Computed values

At the r²SCAN level, Sr4HfO6 (R-3c) shows a density of 6.02 g/cc, an energy above the convex hull of competing phases of 66 meV per atom and an E$_{coh}$ per atom of 6.00 eV atom⁻¹.
At the r²SCAN level, Zr4GaSb (P-6m2) shows an average volume per atom of 20.9 Å^3/atom.
At the r²SCAN level, TiMo$_3$C$_3$ (Pmma) shows an enthalpy of formation of -0.33 eV atom⁻¹.
According to r2SCAN+rVV10, Cs$_2$KCa$_2$F$_7$ (I4/mmm) has a net spin moment of 0.00 μB/atom.
At the a learned potential (on structures that it relaxed and DFT didn't) level, La$_2$FeAlO$_6$ (R-3) (ion: H, by: interstitial, directions: 3) shows a 3D migration barrier of interstitial H (machine-learning potential) of 0.34 eV.
At the r2SCAN+rVV10 level, CuPt-ordered InGaP2 (R3m) shows a net spin moment of 0.00 μB/atom.
According to r²SCAN, YMnBi2 (P-3m1) has a largest atom-resolved magnetic moment of 4.22 μ_B, a spontaneous magnetization of 0.42 T, an absolute value of the spin polarization at E$_F$ of 81 % and a min(E$_{non}$-FM) − E$_{FM}$ of 34 meV per magnetic atom.
At the r²SCAN level, Ba$_3$Y$_2$O$_6$ (Cmce) shows an enthalpy of formation of -3.23 eV atom⁻¹.